First-principles data

Crystal; Space group; Case; Functional; Remark; Vacuum work function [eV]
(0 0 1)-oriented orthorhombic ZrCoSi surface; Pnma; 10.6 Å film; r2SCAN meta-GGA; -; 3.36
Hf2TiS5Se; -; Sb substituting for Hf (next to 6 S) in a sheet, 16.7% Sb; DFT (PBEsol); -; 5.83
RuIr2Co; P4/mmm; (110) surface, 3.8 Å film; optPBE-vdW; -; 5.45
(0 1 0)-oriented monoclinic TiTa5 surface; P2_1/m; 9.2 Å film; HSE06 hybrid DFT; -; 4.97
(0 1 0)-oriented orthorhombic NbCoB2 surface; Pnma; 4.7 Å film; DFT (PBEsol); -; 4.62
WSi2C3; Imm2; (010) surface, 14.3 Å film; BLYP; -; 4.95
(0 1 0)-oriented orthorhombic ordered Sb2Se1.5Te1.5 surface; Immm; 9.1 Å film; HSEsol; -; 4.40
(1 1 0)-oriented tetragonal FeCo2Pt surface; P4mm; 5.6 Å film; HSEsol; -; 4.79
trigonal TaSeTe; P3m1; two-dimensional crystal, 1 layer; TM; doubtful; 4.67
(1 1 0)-oriented tetragonal W4Ir5Zn surface; P4/mmm; 7.8 Å film; HSE06 hybrid DFT; -; 4.91
(1 1 0)-oriented cubic TaNbMoCr surface; F-43m; 8.9 Å film; DFT (PBEsol); -; 4.63
(10-10)-oriented hexagonal BaAu5 surface; P6/mmm; 4.0 Å film; DFT (PBEsol); -; 4.79
(1 1 0)-oriented monoclinic ordered Ta0.6Nb0.4W surface; P2/m; 7.1 Å film; r2SCAN+SOC; -; 4.01
(1 1 0)-oriented tetragonal ScHf4Zn5 surface; P4/mmm; 4.6 Å film; DFT (PBEsol); -; 4.09
(0 1 0)-oriented monoclinic Sc3GeTe2 surface; C2/c; 18.1 Å film; HSE06 hybrid DFT; -; 3.53
(0 1 0)-oriented monoclinic BaPd2SnSb surface; P2_1/m; 9.3 Å film; HSE06 hybrid DFT; -; 3.87